Computed values

Task: estimate the r2SCAN on HSE06 geometries result for Al on Ga's site next to Mg on Ga's site in wurtzite GaN (P63mc) (charge 0, spin 1/2, about C1 symmetry, nucleus: Ga with 4 N at 1.91 to 1.96 Å, 5.0 Å from the atom with the most spin) (remark: may not be the lowest state of this charge; not fully relaxed; the cell is far too small for this state; the isotropic part lacks core polarization; in a test radical the isotropic part was over 25% off the all-electron value).
Answer: isotropic ⁶⁹Ga hyperfine coupling a -24.0 MHz and axial ⁶⁹Ga hyperfine coupling b (A∥ = a + 2b) 1.39 MHz